First-principles data

Formula, Functional, Energy relative to the Ima2 phase [meV/atom]
fluorite-type SiO2, PBEsol, 1117